| compound | space group | case | functional | remark | result |
|---|---|---|---|---|---|
| (001)-oriented monoclinic HfO2 between (001)-oriented Ti3AlC electrodes | - | Hf atom (bonded to 5 O at 1.95 to 2.43 Å; 4.1 Å from the defect's centre; 2.7 Å into the monoclinic HfO2(001) from the electrode's outer plane) at a Ti vacancy (in the electrode's outer plane) in a stack | PBEsol ΔSCF on r2SCAN geometries | atoms' shifts narrowly missed their lab check; one small model of the interface; atoms move off their sites; the stack's own moments are left out; without the defect, a final state screened by an electron from the metal, up to 1 eV under the poorly screened one; a final state screened by an electron from the metal, up to 1 eV under the poorly screened one; the frozen core made Hf's shifts 21% too large in test molecules | Hf 4f binding energy shift with respect to the same atom without the defect 0.00 eV; Hf 4f binding-energy shift excluding final-state screening, vs. the same atom with no defect -0.24 eV; final-state component of the Hf 4f CLS vs. the same atom in the defect-free cell 0.24 eV |
| ordered Hf0.5Zr0.5O2 | Pc | V_O–Ga_Hf complex, polar orthorhombic phase, Hf and Zr in alternate (001) planes, charge -3, on the O site with 2 Hf at 2.04 to 2.14 Å and 1 Zr at 2.17 Å, atom: Hf with 6 O at 2.06 to 2.40 Å and 1 Ga at 2.81 Å, 2.1 Å from the defect | PBEsol ΔSCF on r2SCAN geometries | such values missed their lab check, which had only other elements; the frozen core may make Hf's shifts 10 to 20% too large | Hf 4f core-level shift relative to the perfect crystal -1.25 eV |
| hafnium(IV) silicate | I41/amd | V_O–N_O complex, charge +3, atom: Hf with 6 O at 2.02 to 2.31 Å and 1 N at 2.34 Å, 2.3 Å from the defect | r2SCAN ΔSCF | such values missed their lab check, which had only other elements; the frozen core may make Hf's shifts 10 to 20% too large | Hf 4f core-level shift relative to the perfect crystal 1.01 eV; initial-state Hf 4f binding-energy shift with respect to the pristine crystal 1.03 eV; screening contribution to the Hf 4f binding-energy shift with respect to the pristine crystal -0.02 eV |
| HfO2-on-silicon system with (001) substrate orientation | - | Hf atom (bonded to 7 O at 2.06 to 2.23 Å; bonded to the added O; 2.3 Å into the amorphous HfO2 from the interface) at a Si dangling bond (backed by three Si) with added O (charge -1; 0.1 Å into the amorphous HfO2 from the interface) in a stack | r2SCAN ΔSCF on HSE06 geometries | atoms' shifts narrowly missed their lab check; one small model of the interface; the frozen core made Hf's shifts 21% too large in test molecules | Hf 4f binding energy shift with respect to the same atom without the defect -0.27 eV |
| HfO2 (amorphous) on WSe2 (monolayer) | - | Hf atom (bonded to 5 O at 2.00 to 2.08 Å and 1 H at 2.20 Å; bonded to the added H; 3.4 Å into the amorphous HfO2 from the interface) at an O vacancy with added H (charge +1; 1.9 Å into the amorphous HfO2 from the interface) in a stack | HSE06 ΔSCF on HSE06+D3(BJ) geometries | atoms' shifts narrowly missed their lab check; one small model of the interface; the frozen core made Hf's shifts 21% too large in test molecules | Hf 4f binding energy shift with respect to the same atom without the defect 0.40 eV |
| monoclinic hafnium(IV) oxide | - | Ti_Hf–C_O complex, charge -2, on the O site with 4 Hf at 2.14 to 2.25 Å, atom: Hf with 6 O at 2.06 to 2.27 Å and 1 C at 2.17 Å, 2.2 Å from the defect | r2SCAN ΔSCF | such values missed their lab check, which had only other elements; the frozen core may make Hf's shifts 10 to 20% too large | Hf 4f core-level shift relative to the perfect crystal -1.23 eV; initial-state Hf 4f binding-energy shift with respect to the pristine crystal -0.92 eV; screening contribution to the Hf 4f binding-energy shift with respect to the pristine crystal -0.31 eV |
| HfO2 (amorphous) on WS2 (monolayer) | - | Hf atom (bonded to 6 O at 1.96 to 2.30 Å; 1.9 Å from the defect's centre; 2.2 Å into the amorphous HfO2 from the interface) at an O vacancy (charge +2; 1.1 Å into the amorphous HfO2 from the interface) in a stack | r2SCAN ΔSCF on HSE06+D3(BJ) geometries | atoms' shifts narrowly missed their lab check; one small model of the interface; atoms move off their sites; the defect has rebonded away from its first site; the frozen core made Hf's shifts 21% too large in test molecules | Hf 4f binding energy shift with respect to the same atom without the defect 0.93 eV |
| all-amorphous HfO2-on-InGaZnO4 stack | - | Hf atom (bonded to 6 O at 2.00 to 2.20 Å; 2.5 Å from the defect's centre; 4.9 Å into the amorphous HfO2 from the interface) at an O vacancy (charge +2; 3.3 Å into the amorphous HfO2 from the interface) in a stack | PBEsol ΔSCF on HSE06 geometries | atoms' shifts narrowly missed their lab check; one small model of the interface; the frozen core made Hf's shifts 21% too large in test molecules | Hf 4f binding energy shift with respect to the same atom without the defect 0.29 eV; Hf 4f binding-energy shift excluding final-state screening, vs. the same atom with no defect 0.26 eV; final-state component of the Hf 4f CLS vs. the same atom in the defect-free cell 0.03 eV |
| orthorhombic Hf0.5Zr0.5O2(100) on amorphous SiO2 | - | Hf atom (bonded to 5 O at 1.98 to 2.34 Å and 1 H at 1.99 Å; bonded to the added H; 1.3 Å into the orthorhombic Hf0.5Zr0.5O2 from the interface) at an O vacancy with added 2 H (charge -2; 0.1 Å into the amorphous SiO2 from the interface) in a stack | PBEsol ΔSCF on HSE06 geometries | atoms' shifts narrowly missed their lab check; one small model of the interface; the alloy is an ordered stand-in; the frozen core made Hf's shifts 21% too large in test molecules | Hf 4f XPS shift relative to the mean line of pristine orthorhombic Hf0.5Zr0.5O2 -1.20 eV; initial-state part of the Hf 4f shift relative to the mean line inside the orthorhombic Hf0.5Zr0.5O2 without the defect -0.99 eV; total minus initial-state Hf 4f binding-energy shift, both referenced to the average inside orthorhombic Hf0.5Zr0.5O2 without the defect -0.21 eV |
| all-amorphous HfO2-on-InGa3Zn2O8 stack | - | Hf atom (bonded to 8 O at 1.99 to 2.40 Å; 3.2 Å from the defect's centre; 2.9 Å into the amorphous HfO2 from the interface) at an O vacancy with added N (charge +4; spin moment 1 μB; 0.3 Å into the amorphous HfO2 from the interface) in a stack | PBEsol ΔSCF on HSE06 geometries | atoms' shifts narrowly missed their lab check; one small model of the interface; the mean of any spin-split line; includes a wider rearrangement of the stack; atoms move off their sites; the frozen core made Hf's shifts 21% too large in test molecules | Hf 4f CLS vs. mean BE inside defect-free a-HfO2 0.38 eV |
| amorphous HfO2 sandwiched between TiN(001) electrodes | - | Hf atom (bonded to 2 N at 2.01 to 2.15 Å and 4 O at 2.08 to 2.25 Å; bonded to the added N; 2.2 Å into the amorphous HfO2 from the electrode's outer plane) at N on O's site (2.4 Å into the amorphous HfO2 from the electrode's outer plane) in a stack | LAK ΔSCF on r2SCAN geometries | atoms' shifts narrowly missed their lab check; one small model of the interface; the stack has a lower, rebuilt form; includes a wider rearrangement of the stack; without the defect, a final state screened by an electron from the metal, up to 1 eV under the poorly screened one; a final state screened by an electron from the metal, up to 1 eV under the poorly screened one; the frozen core made Hf's shifts 21% too large in test molecules | Hf 4f binding energy shift with respect to the same atom without the defect -1.68 eV |
| α-Al2O3 | R-3c | Hf on Al's site next to Si on Al's site, charge 0, atom: Hf with 6 O at 2.02 to 2.17 Å and 1 Si at 2.52 Å, part of the defect | HSE06 ΔSCF on r2SCAN geometries | such values missed their lab check, which had only other elements; the frozen core may make Hf's shifts 10 to 20% too large | Hf 4f core-level shift with respect to Hf_Al in the +1 charge state -2.31 eV |